Task: estimate the rev-vdW-DF2 result for AlCl2I adsorbed on the Al/Sc-terminated Al3Sc(111) surface (remark: some starts fell apart, so it may be short-lived).
Answer: shortest Al(adsorbate)–Al(surface) bond length 2.60 Å, d_min(Al–Sc), adsorbate Al to surface Sc 3.10 Å, d_min(Cl–Sc), adsorbate Cl to surface Sc 2.65 Å, d_min(I–Sc), adsorbate I to surface Sc 3.07 Å, d_min(I–Al), adsorbate I to surface Al 3.21 Å and largest Al-Cl bond length inside the adsorbate 2.24 Å

Task: estimate the rev-vdW-DF2 result for Al(N(CH3)2)2Cl(ads) on aluminum-terminated γ-TiAl(110).
Answer: shortest Al(adsorbate)–Al(surface) bond length 2.78 Å, d_min(Al–Ti), adsorbate Al to surface Ti 2.87 Å, d_min(N–Al), adsorbate N to surface Al 2.01 Å, Al–N bond distance in the adsorbate 2.01 Å, C–N bond distance in the adsorbate 1.48 Å and Al–Cl bond distance in the adsorbate 2.20 Å